Computed values

Ac2SnTe [I41/amd], (100) surface by r²SCAN → surface energy γ 0.51 J/m2
Fe12Rh (52-70) [R-3] by r²SCAN → surface energy γ 2.47 J/m2